interstitial hydrogen close to the interface between SiO2 and GaN(1-100), host a-SiO2, depth from interface 1: 0.1 Å, bonded neighbors: 1 N at q = +1, 1 N at q = -1
functional: TASK
remark: one site in one model; the H stays a proton, with its electrons on the stack's own atoms; its depth differs with its charge; the same calculation in HSE06 missed its lab check
transition level above valence band of GaN (+1/0): 2.51 eV

an O vacancy near the interface of HfO2 on GaN(0001), 0.8 Å into the amorphous HfO2 from interface 1, the Ga face, (0001), of GaN against HfO2
functional: TASK
remark: one site in one model; one charge is only metastable; the glass itself may hold the carrier; the same calculation in HSE06 missed its lab check
transition level above valence band of GaN (-1/-2): 4.04 eV

interstitial oxygen close to the interface between Al2SiO5 and GaN(0001), 1.3 Å into a-Al2SiO5, interface 2 = N-face (000-1) GaN in contact with Al2SiO5, 2 Al + 1 Si bonding in the +2 charge state, 3 Al bonding in the -2 charge state
functional: HISS
remark: one site in one model; a metastable level in HSE06; includes a wider rearrangement of the stack; its depth differs with its charge; the same calculation in HSE06 missed its lab check
transition level above valence band of GaN (-1/-2): 0.98 eV